Computed values

[transition-state theory on rev-vdW-DF2 on r²SCAN+rVV10 geometries] system of one N₂ molecule and an unsupported graphene layer with a naphthalene-like C10 unit cut out and each of the 8 rim atoms functionalized with one H (remark: not checked against measurements; rough, by a factor of ten or more; no tunnelling): log10 of the rate of crossing the barrier through the sheet in s⁻¹ (per opening, from the gas at 1 bar, 25 °C) = 2.3, log10 of the rate of crossing the barrier through the sheet in s⁻¹ (per opening, from the gas at 1 bar, 400 °C) = 4.7
[transition-state theory on r²SCAN+rVV10] free-standing h-BN monolayer with one B vacancy and one Ne atom on its surface (remark: not checked against measurements; rough, by a factor of ten or more; no tunnelling): log10 of the rate of crossing the barrier through the sheet in s⁻¹ (per opening, from the gas at 1 bar, 25 °C) = -43.8, log10 of the prefactor for crossing the barrier through the sheet in s⁻¹ (per opening, from the gas at 1 bar, 25 °C) = 5.5, log10 of the rate of crossing the barrier through the sheet in s⁻¹ (per opening, from the gas at 1 bar, 400 °C) = -16.0, log10 of the prefactor for crossing the barrier through the sheet in s⁻¹ (per opening, from the gas at 1 bar, 400 °C) = 5.8
[transition-state theory on r²SCAN+rVV10] one He atom on free-standing graphene with a ten-atom hole (two fused rings) whose 8 rim atoms each carry one H (remark: not checked against measurements; rough, by a factor of ten or more; no tunnelling): log10 of the rate of crossing the barrier through the sheet in s⁻¹ (per opening, from the gas at 1 bar, 25 °C) = 6.0, log10 of the prefactor for crossing the barrier through the sheet in s⁻¹ (per opening, from the gas at 1 bar, 25 °C) = 7.4, log10 of the rate of crossing the barrier through the sheet in s⁻¹ (per opening, from the gas at 1 bar, 400 °C) = 7.0, log10 of the prefactor for crossing the barrier through the sheet in s⁻¹ (per opening, from the gas at 1 bar, 400 °C) = 7.6
[transition-state theory on RPBE-D3(0) on r²SCAN+rVV10 geometries] one Ar atom on free-standing graphene with a single C vacancy (remark: not checked against measurements; rough, by a factor of ten or more; no tunnelling): log10 of the rate of crossing the barrier through the sheet in s⁻¹ (per opening, from the gas at 1 bar, 25 °C) = -149.4, log10 of the rate of crossing the barrier through the sheet in s⁻¹ (per opening, from the gas at 1 bar, 400 °C) = -62.9
[transition-state theory on rev-vdW-DF2 on r²SCAN+rVV10 geometries] free-standing h-BN monolayer with one N vacancy and one Br atom on its surface, the relaxed defect's two sides differ, and one is called the upper (remark: not checked against measurements; the atom probably desorbs more easily than it passes; assumes that the spin changes freely; rough, by a factor of ten or more; no tunnelling): log10 of the rate of crossing the barrier through the sheet in s⁻¹ (from where it lands from above, 25 °C) = -100.9, log10 of the rate of crossing the barrier through the sheet in s⁻¹ (from where it lands from above, 400 °C) = -38.3
[transition-state theory on r²SCAN+rVV10] one Ne atom on free-standing graphene with a six-atom hole (one ring) whose 6 rim atoms each carry one H (remark: not checked against measurements; rough, by a factor of ten or more; no tunnelling): log10 of the rate of crossing the barrier through the sheet in s⁻¹ (per opening, from the gas at 1 bar, 25 °C) = -6.2, log10 of the prefactor for crossing the barrier through the sheet in s⁻¹ (per opening, from the gas at 1 bar, 25 °C) = 5.9, log10 of the rate of crossing the barrier through the sheet in s⁻¹ (per opening, from the gas at 1 bar, 400 °C) = 0.8, log10 of the prefactor for crossing the barrier through the sheet in s⁻¹ (per opening, from the gas at 1 bar, 400 °C) = 6.2
[transition-state theory on r²SCAN+rVV10] one He atom on free-standing monolayer 1H-MoS2 with one Mo vacancy (remark: not checked against measurements; rough, by a factor of ten or more; no tunnelling): log10 of the rate of crossing the barrier through the sheet in s⁻¹ (per opening, from the gas at 1 bar, 25 °C) = -18.1, log10 of the prefactor for crossing the barrier through the sheet in s⁻¹ (per opening, from the gas at 1 bar, 25 °C) = 6.1, log10 of the rate of crossing the barrier through the sheet in s⁻¹ (per opening, from the gas at 1 bar, 400 °C) = -4.2, log10 of the prefactor for crossing the barrier through the sheet in s⁻¹ (per opening, from the gas at 1 bar, 400 °C) = 6.5
[transition-state theory on HSE06-D3(BJ) on r²SCAN+rVV10 geometries] one CO₂ molecule on unsupported monolayer h-BN containing a four-vacancy cluster (one N site and its three first neighbors) with substitutional O at its 6 edge sites (remark: not checked against measurements; rough, by a factor of ten or more; no tunnelling): log10 of the rate of crossing the barrier through the sheet in s⁻¹ (per opening, from the gas at 1 bar, 25 °C) = -3.8, log10 of the rate of crossing the barrier through the sheet in s⁻¹ (per opening, from the gas at 1 bar, 400 °C) = 1.3
[transition-state theory on HSE06-D3(BJ) on r²SCAN+rVV10 geometries] one Kr atom on free-standing graphene with a six-atom hole (one ring) whose 6 rim atoms each carry one H (remark: not checked against measurements; rough, by a factor of ten or more; no tunnelling): log10 of the rate of crossing the barrier through the sheet in s⁻¹ (per opening, from the gas at 1 bar, 25 °C) = -46.2, log10 of the rate of crossing the barrier through the sheet in s⁻¹ (per opening, from the gas at 1 bar, 400 °C) = -17.3
[transition-state theory on HSE06-D3(BJ) on r²SCAN+rVV10 geometries] one Se atom on free-standing monolayer h-BN with a divacancy (remark: not checked against measurements; bonds of the sheet break open; only between two bound sites, not for getting free; leaving the opening costs more; rough, by a factor of ten or more; no tunnelling): log10 of the rate of crossing the barrier through the sheet in s⁻¹ (from where it lands, 25 °C) = 6.3, log10 of the rate of crossing the barrier through the sheet in s⁻¹ (from where it lands, 400 °C) = 9.8
[transition-state theory on HSE06-D3(BJ) on r²SCAN+rVV10 geometries] one molecule of O₂ on a pristine free-standing double layer of hexagonal SiO₂ (remark: not checked against measurements; rough, by a factor of ten or more; no tunnelling): log10 of the rate of crossing the barrier through the sheet in s⁻¹ (per opening, from the gas at 1 bar, 25 °C) = -4.8, log10 of the rate of crossing the barrier through the sheet in s⁻¹ (per opening, from the gas at 1 bar, 400 °C) = 0.7
[transition-state theory on RPBE-D3(0) on r²SCAN+rVV10 geometries] atomic argon (one atom) on a pristine freestanding monolayer h-BN nanosheet (remark: not checked against measurements; bonds of the sheet break open; rough, by a factor of ten or more; no tunnelling): log10 of the rate of crossing the barrier through the sheet in s⁻¹ (per opening, from the gas at 1 bar, 25 °C) = -209.3, log10 of the rate of crossing the barrier through the sheet in s⁻¹ (per opening, from the gas at 1 bar, 400 °C) = -89.5